Ba₂SrGa₂ (P3̄m1, No. 164) / DFT-HSE06 / minimum optical phonon frequency ω_min at the Γ point (imaginary modes negative): 59.80 1/cm
MgAl₂Te₄ (P4/nbm, No. 125) / optPBE-vdW / minimum optical phonon frequency ω_min at the Γ point (imaginary modes negative): -96.53 1/cm
Bi₂Si₂O₇ (C2/m, No. 12) / optB88-vdW / minimum optical phonon frequency ω_min at the Γ point (imaginary modes negative): 50.14 1/cm
K2AgI2Br (Immm) / DFT-r2SCAN / minimum optical phonon frequency ω_min at the Γ point (imaginary modes negative): -52.26 1/cm / direction-averaged optical dielectric constant: 3.309 / direction-averaged n(0): 1.819